dried amorphous SiO2 surface exposing strained Si sites (free OH density 1.4 nm⁻²), reaction O-H* + HfCl4 → O-HfCl3* + HCl, 1.45 nm² surface unit cell; HSE06-D3(BJ)//r²SCAN+rVV10 (remark: r2SCAN+rVV10 missed its lab check on barriers; a lower path may exist; one patch of a glass that a learned potential made; the slab has a lower form); activation barrier (from the adsorbed state): 0.94 eV; transition-state energy (relative to the separated reactants): -0.42 eV